{"compound": "FeN3O3Br", "space_group": "P63mc, hexagonal", "method": "rVV10", "E_f [eV per atom]": -0.38}
{"compound": "Cr4AgHgSe8", "space_group": "F-43m", "method": "optPBE-vdW", "E_f [eV per atom]": -0.43}
{"compound": "Ba2HgMoO6", "space_group": "Fm-3m, cubic", "method": "LDA", "E_f [eV per atom]": -2.46}
{"compound": "Nb2MoTe6", "space_group": "C2/m, monoclinic", "method": "r²SCAN+D3(BJ)", "E_f [eV per atom]": -0.43}
{"compound": "Ca2Ag2MnNi7", "space_group": "Pm, monoclinic", "method": "optB86b-vdW", "remark": "doubtful: it includes the strain energy of another functional's geometry", "E_f [eV per atom]": -0.07}
{"compound": "AgInSiSe4", "space_group": "I-4, tetragonal", "method": "HSE06", "E_f [eV per atom]": -0.54}
{"compound": "TiNb5Si3", "space_group": "R3, rhombohedral", "method": "r2SCAN", "E_f [eV per atom]": -0.11}
{"compound": "Ti5S4Se6", "space_group": "Cm", "system": "Cm order with 47% unlike pairs", "method": "SevenNet-l3i5 (machine-learned potential)", "remark": "doubtful: it includes the strain energy of another functional's geometry", "E_f [eV per atom]": -1.19}
{"compound": "AgInGa5", "space_group": "P4/mmm, tetragonal", "method": "PET-MAD-S 1.6 (machine-learned potential)", "E_f [eV per atom]": 0.10}
{"compound": "NiAg", "space_group": "Pmma, orthorhombic", "method": "HSE06", "remark": "doubtful: it includes the strain energy of another functional's geometry", "E_f [eV per atom]": 0.15}
{"compound": "Ag3AsS3Te", "space_group": "R3m, rhombohedral", "method": "HSE06", "E_f [eV per atom]": -0.05}
{"compound": "MnIr4Ge6", "space_group": "I-42m", "method": "GAM", "remark": "not the ground state", "E_f [eV per atom]": -0.17}
{"compound": "AuNiP", "space_group": "P4/nmm, tetragonal", "method": "TM", "E_f [eV per atom]": -0.08}
{"compound": "VTe", "space_group": "Cmcm", "method": "LDA", "remark": "doubtful: it includes the strain energy of another functional's geometry", "E_f [eV per atom]": -0.14}
{"compound": "Ag5Sn2", "space_group": "P-1, triclinic", "method": "vdW-DF-cx", "remark": "doubtful: it includes the strain energy of another functional's geometry", "E_f [eV per atom]": 0.03}
{"compound": "WCo7", "space_group": "Fm-3m, cubic", "method": "OFR2", "remark": "doubtful: it includes the strain energy of another functional's geometry", "E_f [eV per atom]": 0.07}